First-principles data

Experiment gives InP (zincblende, F-43m) a Poisson's ratio of 0.369 (300 K, stress and strain within {111} plane; derived from measured elastic constants, ultrasonic wave velocity), a longitudinal speed of sound of 5.13 km/s (300 K), a transverse speed of sound of 3.1 km/s (300 K) and a Debye temperature of 424 K (200 K, calorimetric). Within DFT-LDA, rock-salt InP (space group Fm-3m) is found to have a Hill-averaged Poisson ratio of 0.343, an aggregate compressional wave velocity VP of 4.632 km s⁻¹, a vt (polycrystal) of 2.263 km s⁻¹ and a θD from elastic constants of 279.1 K.
Within GGA-PBEsol, SnPbTi2O6 (space group No. 107) (remark: doubtful: two programs disagree under PBEsol) is found to have a Hill-averaged Poisson ratio of 0.267, an aggregate compressional wave velocity VP of 4.363 km s⁻¹, a vt (polycrystal) of 2.459 km s⁻¹ and a θD from elastic constants of 346.9 K.
Within GGA-PBEsol, SrCaIn4O8 (space group No. 216) is found to have a Hill-averaged Poisson ratio of 0.377, an aggregate compressional wave velocity VP of 5.468 km s⁻¹, a vt (polycrystal) of 2.429 km s⁻¹ and a θD from elastic constants of 333.4 K.
YCo2Sn (space group No. 225) was studied in GGA-PBEsol, where its Hill-averaged Poisson ratio equals 0.287, its aggregate compressional wave velocity VP equals 5.147 km s⁻¹, its vt (polycrystal) equals 2.811 km s⁻¹ and its θD from elastic constants equals 371.2 K.
Within GGA-PBEsol, Nb2RuCu (space group No. 65) is found to have a Hill-averaged Poisson ratio of 0.370, an aggregate compressional wave velocity VP of 5.570 km s⁻¹, a vt (polycrystal) of 2.533 km s⁻¹ and a θD from elastic constants of 344.7 K.
Pt2Rh3Au4 (space group No. 42) was studied in GGA-PBEsol, where its Hill-averaged Poisson ratio equals 0.373, its aggregate compressional wave velocity VP equals 4.141 km s⁻¹, its vt (polycrystal) equals 1.865 km s⁻¹ and its θD from elastic constants equals 251.6 K.
Within r²SCAN, MgAuSb (space group No. 216) is found to have a Hill-averaged Poisson ratio of 0.340, an aggregate compressional wave velocity VP of 3.750 km s⁻¹, a vt (polycrystal) of 1.849 km s⁻¹ and a θD from elastic constants of 218.6 K.
TaRh7 (space group No. 225) was studied in GGA-PBEsol, where its Hill-averaged Poisson ratio equals 0.263, its aggregate compressional wave velocity VP equals 6.158 km s⁻¹, its vt (polycrystal) equals 3.493 km s⁻¹ and its θD from elastic constants equals 481.0 K.
RbKNaAs (space group No. 216) was studied in GGA-PBEsol (remark: doubtful), where its Hill-averaged Poisson ratio equals 0.331, its vt (polycrystal) equals 1.496 km s⁻¹ and its θD from elastic constants equals 161.6 K.
Within GGA-PBEsol, HfTi2C (space group Cmmm) is found to have a Hill-averaged Poisson ratio of 0.275, an aggregate compressional wave velocity VP of 5.463 km s⁻¹, a vt (polycrystal) of 3.042 km s⁻¹ and a θD from elastic constants of 407.2 K.
Within GGA-PBEsol, ScRhPtAu (space group No. 47) is found to have a Hill-averaged Poisson ratio of 0.301, an aggregate compressional wave velocity VP of 4.715 km s⁻¹, a vt (polycrystal) of 2.515 km s⁻¹ and a θD from elastic constants of 334.7 K.
Zr2MoPd (space group Fm-3m) was studied in DFT-LDA, where its Hill-averaged Poisson ratio equals 0.328, its aggregate compressional wave velocity VP equals 5.397 km s⁻¹, its vt (polycrystal) equals 2.729 km s⁻¹ and its θD from elastic constants equals 351.1 K.